Crystal & Functional & Remark & Result \\
\hline
oxygen on a monolayer of Rh on Ir(111) at +2% strain & the mean of r²SCAN and BEEF-vdW & - & O adsorption energy at 1/4 ML -2.05 eV; change in work function at 1/4 ML 0.41 eV; energy of swapping the top two layers under oxygen 0.18 eV/atom \\
substitutional P on Si site 6 (4 Ti, 1 Ge and 1 Si neighbors) in the amorphous Ti$_{0.50}$(Si,Ge)0.50 contact layer on Si$_{0.5}$Ge$_{0.5}$ (sample 12) & PET-MAD (a learned potential, unrelaxed) & - & segregation energy from the bulk -0.895 eV \\
C migration along O-Si⁴⁺-O at the Si(001)/SiO$_{2}$ interface under +4.0% strain (model B, around site 32, Si-O-Si angles 157° and 152°) & HSE06 & - & formation energy relative to the atom in crystalline Si 3.72 eV; energy change in the hop 0.486 eV \\
S-for-Ge substitution on the amorphous side of the Ti$_{0.50}$(Si,Ge)0.50/Si$_{0.5}$Ge$_{0.5}$ junction (sample 1, site 1, local environment: 1 Ti, 3 Ge, 1 Si) & PET-MAD (a learned potential, unrelaxed) & - & segregation energy from the bulk -1.05 eV \\
+3%-strained hafnium (0001) surface with adsorbed O atoms & r²SCAN & may be unconverged & change in work function at 1/4 ML -0.21 eV \\
the insertion of SiH(NH2) into H3Si-I & CCSD(T) at the basis limit & - & binding energy of the complex 10.63 kJ/mol; insertion barrier 20.66 kJ/mol; reaction energy -166.75 kJ/mol \\
O/Mo(110) system after a total O$_{2}$ exposure of 1 L at T = 600 K & PET-MAD (a learned potential) & - & adsorption energy of the last O atoms -5.10 eV; mean O adsorption energy -5.07 eV \\
W Σ5(310) grain boundary with Cl at interstitial site 3 & r²SCAN (relaxing) & - & segregation energy per defect -3.54 eV; boundary energy -1.15 J/m²; excess volume 1.47 Å \\